Simulation summary

1. the aqueous cleavage of the Si-Ge bond of SiH2-Ge on an edge of a ten-atom cage cut from silicon and capped with H, as on a (100) face, with Si elsewhere (a cluster model of SiGe) by OH⁻, 3 further explicit waters, etchant at 1 mol/L, direct path with no adduct: ωB97M-V/SMD//B3LYP-D4 (remark: this method missed its lab check; ωB97M-V's barriers for Ge and SiGe are far above those from measured etch rates) Δ‡G at 25 °C (greatest increase from the reactants or any preceding local minimum) 52.2 kJ mol⁻¹, decadic logarithm of the Eyring–Polanyi rate per bond in s⁻¹ at 25 °C with etchant at 1 mol dm⁻³ 3.6, decimal logarithm of the second-order Eyring rate coefficient per bond in dm³ mol⁻¹ s⁻¹ at 25 °C and infinite dilution 3.6
2. the aqueous cleavage of the Si-N bond of SiF3-NHSi(OH)3 (a cluster model of silicon nitride) by water, 3 further explicit waters, in pure water, associative path: PBE0-D3(BJ)/SMD//B3LYP-D4 (remark: this method missed its lab check; ωB97M-V's Si-N barriers are far below those from measured etch rates) Δ‡G at 25 °C (greatest increase from the reactants or any preceding local minimum) 16.7 kJ mol⁻¹, log10 of the per-bond transition state theory rate in s⁻¹ at 25 °C in pure H2O 9.9
3. wet chemical oxidation of the Al-As bond in AlAs (cluster model Al(OH)2(H2O)-AsH2) by aqueous Br2, 3 additional explicit waters, etchant concentration 1 mol L⁻¹, via a stepwise oxidation mechanism, not the lowest route located: LC-ωPBE-D3(BJ)/SMD//B3LYP-D4 (remark: this method missed its lab check; rough, as a constrained structure stands in for a saddle; the metal has fewer neighbors than in many solids, so may react far more easily than its film; the metal may hold too few waters; ωB97M-V's barriers on metals are below measured ones) Δ‡G at 25 °C (greatest increase from the reactants or any preceding local minimum) 1.3 kJ mol⁻¹
4. Si-N cleavage reaction in the SiN_x wet etch by aqueous H3PO4 (model cluster Si(NHSiH3)(NH2)2-NH2), plus 3 explicit H2O, etchant conc. 1 M, proceeding associatively: r2SCAN-D4/SMD//B3LYP-D4 (remark: this method missed its lab check; ωB97M-V's Si-N barriers are far below those from measured etch rates) ΔG‡(25 °C, largest rise from reactants or any earlier minimum, incl. off-path) 38.3 kJ mol⁻¹
5. aqueous-phase hydrolysis of the Si-O linkage by H3O⁺ in the SiF3-OSi(OH)3 cluster representing SiO2, cluster-continuum, 1 added explicit waters, etchant at 1 M, addition–elimination via an adduct: DLPNO-CCSD(T)/CBS//B3LYP-D4 plus ωB97M-V/SMD solvation (remark: this method missed its lab check; a lower path may exist; with so few waters the barrier may be far off) Δ‡G at 25 °C (greatest increase from the reactants or any preceding local minimum) 111.2 kJ mol⁻¹, decadic logarithm of the Eyring–Polanyi rate per bond in s⁻¹ at 25 °C with etchant at 1 mol dm⁻³ -6.7
6. Al-Sb bond breaking by OH⁻(aq) in AlSb modeled as an AlCl2(H2O)-SbH2 cluster, with 3 extra water molecules treated explicitly, 1 mol L⁻¹ etchant, via hydrolysis: PBE0-D3(BJ)/SMD//B3LYP-D4 (remark: this method missed its lab check; the metal has fewer neighbors than in many solids, so may react far more easily than its film; the metal may hold too few waters; ωB97M-V's barriers on metals are below measured ones) Δ‡G at 25 °C (greatest increase from the reactants or any preceding local minimum) 28.1 kJ mol⁻¹, decadic logarithm of the Eyring–Polanyi rate per bond in s⁻¹ at 25 °C with etchant at 1 mol dm⁻³ 7.9
7. the aqueous cleavage of the Si-O bond of Si(OH)3-OPO(OH)2 (a cluster model of phosphosilicate glass) by OH⁻ with N(CH3)4⁺, 3 further explicit waters, etchant at 1 mol/L, its parts already together, an alternative to the lowest path found, associative path: ωB97M-V/C-PCM//B3LYP-D4 (remark: this method missed its lab check) Δ‡G at 25 °C (greatest increase from the reactants or any preceding local minimum) 53.0 kJ mol⁻¹
8. reaction in which H2SO5 oxidises the Ge–Ge bond of the germanium model fragment GeH(GeH3)(OH)-GeH3 in an aqueous medium, nonconcerted oxidation, 3 additional explicit H₂O, 1 M preformed etchant complex: r2SCAN-D4/SMD//B3LYP-D4 (remark: this method missed its lab check; B3LYP-D4 and ωB97M-V disagree, so the saddle may be misplaced; ωB97M-V's barriers for Ge and SiGe are far above those from measured etch rates) Δ‡G at 25 °C (greatest increase from the reactants or any preceding local minimum) 58.0 kJ mol⁻¹, log10 of the per-bond transition state theory rate in s⁻¹ at 25 °C with 1 M preformed etchant complex 2.6